Calculated properties

Formula & Symmetry & Theory & Debye temperature from elastic wave velocities [K] \\
\hline
orthorhombic Cr$_3$Mn$_2$RuV$_2$ & Pmmm, orthorhombic & SevenNet-l3i5 (machine-learned potential) & 399.5 \\
orthorhombic CdHg$_2$Te$_3$ & Cmc2$_1$, orthorhombic & r²SCAN & 140.5 \\
orthorhombic AuCu$_8$ & Immm, orthorhombic & EAM (force field) & 232.4 \\
rhombohedral Br$_6$CaInPbTl & R3, rhombohedral & GGA-PBEsol & 105.1 \\
rhombohedral BaRhZn$_2$ & R3m, rhombohedral & GGA-PBEsol & 200.8 \\
monoclinic Bi$_6$LaY$_5$ & C2/m, monoclinic & GGA-PBEsol & 207.4 \\
orthorhombic HfN$_2$Ti$_2$ & Immm, orthorhombic & GGA-PBEsol & 593.6 \\
monoclinic As$_2$Rh$_2$SeTe & P2$_1$, monoclinic & r²SCAN & 400.2 \\
monoclinic Co$_{10}$CuNi & Cm, monoclinic & EAM (force field) & 411.5 \\
tetragonal Mo$_5$TaTiW & P4$_2$/mmc, tetragonal & EAM (force field) & 403.0 \\
orthorhombic GaInO$_4$Pb & Imma, orthorhombic & MACE-MPA-0+D3(BJ) (machine-learned potential) & 273.4 \\
monoclinic O$_5$Sc$_6$ & C2/m, monoclinic & GGA-PBEsol & 664.2 \\
Ca2Pd6Ga & C2/m & GGA-PBEsol & 272.7 \\
monoclinic LiMgNaTe$_2$ & Cm, monoclinic & r²SCAN & 212.1 \\
rhombohedral Cd$_2$S$_3$SeZn$_2$ & R3m, rhombohedral & GGA-PBEsol & 255.4 \\
HfMo2O8 & Pmn21 & SevenNet-0+D3(BJ) (machine-learned potential) & 293.5 \\
CaMg3F8 & Immm & GGA-PBEsol & 511.1 \\
monoclinic HfIn$_2$Rh$_8$Ti$_5$ & P2/m, monoclinic & PET-OMAD-S (machine-learned potential) & 328.1 \\
monoclinic AlF$_6$In$_2$ & C2/m, monoclinic & GGA-PBEsol & 335.1 \\
monoclinic BC$_3$Co$_8$ & C2/m, monoclinic & r²SCAN & 512.7 \\
Ti3Cu2Al4 & C2/m & GGA-PBEsol & 576.4 \\
tetragonal Ag$_2$Cl$_4$CuLi & I$\bar{4}$2m, tetragonal & GFN1-xTB (tight binding) & 155.2 \\
monoclinic LaO$_6$Sr$_2$Ta & C2/m, monoclinic & r²SCAN & 371.7 \\
tetragonal PtRh$_3$ & I4/mmm, tetragonal & r²SCAN & 430.6 \\